Within HSE06+D3(BJ), an O dangling bond (backed by three Hf) with F in place of the O near the interface of amorphous HfO2 on monolayer MoS2 (1.5 Å into the amorphous HfO2 from interface 2) (remark: one site in one model; shallow levels aren't counted) is found to have a stable charge across the gap of monolayer MoS2 of 0.00 e.

amorphous CaMgSi₂O₆ with one added Mo atom (charge state q = 0, arithmetic mean over cells) was studied in DD-PBE0 on r2SCAN geometries (remark: not checked against measurements; a learned potential made the glass), where its barrier to migrate 10 Å from its lowest site equals 4.09 eV.

Within HSE06-D3(BJ)//r2SCAN+rVV10, the reaction O-H* + Mg(EtCp)2 → O-Mg(EtCp)* + EtCpH (first ligand exchange) on hydroxylated α-Al₂O₃(0001) with 15.3 bridging OH per nm² (lateral cell size 1.37 nm²) is found to have a calculated gap of the thin slab with its surface states (before the step) of 5.60 eV, a highest occupied level of the slab (before the step, relative to vacuum) of -6.36 eV, a lowest unoccupied level of the slab (before the step, relative to vacuum) of -0.76 eV, a calculated gap of the thin slab with its surface states (after the step, with any gaseous product gone) of 4.39 eV, a highest occupied level of the slab (after the step, with any gaseous product gone, relative to vacuum) of -5.60 eV and a lowest unoccupied level of the slab (after the step, with any gaseous product gone, relative to vacuum) of -1.21 eV.

The removal of one surface atom as AuCl(g) on initially bare Au(100), after adsorbing 17.8 Cl per nm² (1.34 nm² cell) was studied in rev-vdW-DF2//r2SCAN+rVV10 (remark: not checked against measurements; a lower structure may exist; a rebuilt layer, which a real surface needn't reach; an upper bound), where its removal energy (at the easiest site found, with any ligands taken from the surface) equals 1.98 eV.

the gas-phase protolysis MoH2(EtCp)2 + N2H4 → MoH2(NH2NH)(EtCp) + EtCpH (EtCpH: 1-ethylcyclopentadiene) was studied in PBE0-D3(BJ)//ωB97X-D3(BJ) (remark: the same calculation in ωB97M-V missed its lab check on activation energies; the saddle lies below the separated products), where its activation enthalpy at 298 K (from separated reactants, singlet path) equals 146.1 kJ/mol.

O on N's site next to O on N's site in wurtzite AlN (P63mc) (charge -1, spin 1/2, about C1 symmetry, nucleus: Al with 4 N at 1.87 to 1.90 Å, 3.2 Å from the atom with the most spin) was studied in r2SCAN on HSE06 geometries (remark: this charge is never the stable one; the isotropic part lacks core polarization), where its isotropic ²⁷Al hyperfine coupling a equals 29.6 MHz and its axial ²⁷Al hyperfine coupling b (A∥ = a + 2b) equals 1.53 MHz.

the reaction NH3* + F* → NH2* + HF* on Al-terminated D023-ZrAl3(110) was studied in rev-vdW-DF2, where its N-H distance in the transition state (breaking bond) equals 1.60 Å, its H-F distance in the transition state (forming bond) equals 0.99 Å, its magnitude of the transition state's imaginary frequency (rigid slab) equals 180 cm-1, its net Bader charge on the adsorbate in the transition state equals -0.92 e and its zero-point correction to the forward barrier equals -0.07 eV.

An In atom (bonded to 6 O; 3.27 Å from the defect) at interstitial H (charge -1; as a hydroxyl; nearest metals In at 2.7 Å, In at 2.8 Å, Zn at 2.9 Å, In at 3.2 Å and In at 3.3 Å) in amorphous In-Ga-Zn-O (In:Ga:Zn = 10:1:1) was studied in HSE06 on r2SCAN geometries (remark: such values missed their lab check, which had only other elements; a learned potential made the glass; it may ionize in a larger cell; metals trap two of the electrons, and in HSE06 such forms are almost never as stable as charge +1), where its quadrupole coupling C_Q of ¹¹⁵In equals 246 MHz.

Within RPBE on r2SCAN geometries, dissolved Co in orthorhombic Ni₂Si (Pnma) (Δμi ≤ 0 and vacancy E_f ≥ 0 as the only bounds on the rich limits, no limits from other compounds) (remark: not checked against measurements) is found to have an equilibrium activation energy of diffusion as an interstitial, from its most stable site (Ni-rich) of 3.33 eV and an equilibrium activation energy of diffusion as an interstitial, from its most stable site (Si-rich) of 4.10 eV.

Within r2SCAN+rVV10, a Ga dangling bond (backed by two As and one O) near the interface of Al2O3 on cation-terminated In0.5Ga0.5As(001) (0.5 Å into the In0.5Ga0.5As from interface 1, the upper cation-terminated (001) face of In0.5Ga0.5As against Al2O3, total charge 0, reaction: Ga-H + H2O → Ga-OH + H2) (remark: one path at one site in one model; not checked against measurements) is found to have an energy of the initial state relative to the neutral passivated site alone and H2O in the gas of -0.63 eV and an energy of the transition state relative to the neutral passivated site alone and H2O in the gas of 0.56 eV.

A K-on-Y substitution in monoclinic YAl₃N₄ (Cm) (alloy with an ordered atomic arrangement) was studied in r2SCAN with HSE06 band edges (remark: an unsure finite-size correction; the host's gap may be too narrow), where its transition level above valence band (+4/+3) equals 0.38 eV and its transition level below conduction band (+4/+3) equals 3.33 eV.

Within ωB97X-D3(BJ), gaseous H2S is found to have a dipole moment of 1.16 D.

The reaction N2H4 → NHNH2* + H* (dissociative adsorption) on clean (001) facet of monoclinic WO₃ (lateral cell area of 1.08 nm²) was studied in r2SCAN+rVV10 (remark: not checked against measurements; a structure isn't fully relaxed; charge probably enters the slab's conduction band, so it's sensitive to the k-mesh and method; its electronic state is in doubt), where its reaction energy (from the separated reactants to the product, at the best site found) equals -1.03 eV.

the reaction of HF with Al(OH)₂(AsH₂)(H₂O) in water to give AsH₃ and AlF(OH)₂(H₂O) (undissociated species, c = 1 mol/L, pure H2O as implicit solvent only) was studied in LC-ωPBE-D3(BJ)/SMD//B3LYP-D4 (remark: checked against only a few measurements; the continuum hydrates HF too weakly), where its Gibbs energy of reaction at 25 °C equals -134.8 kJ/mol.

the gas-phase dissociative electron attachment e⁻ + SnCl3(NHMe) → SnCl3 + NHMe⁻ was studied in CCSD(T)//ωB97X-D3(BJ) (remark: not checked against measurements), where its thermochemical threshold energy at 0 K equals 2.42 eV.

Within HSE06, an Y-on-Si substitution in 4H-SiC (at the k site of Si, total magnetic moment 1 μ_B for q = 0 and 0 μ_B for q = -1) (remark: such energies were too low in their lab check) is found to have a vertical emission energy if radiative (electron capture at charge 0) of 1.88 eV, a vertical photoionization energy (electron release from charge -1) of 2.77 eV, a vertical emission energy if radiative (hole capture at charge -1) of 0.37 eV and a vertical photoionization energy (hole release from charge 0) of 1.26 eV.